First-principles data

MgHg2Te3 (space group I-4m2) by DFT (PBEsol) => lowest zone-center optical phonon frequency (negative if imaginary) 21.44 cm^-1
SiSSe (space group Cmmm) by SCAN => calculated band-gap energy 2.43 eV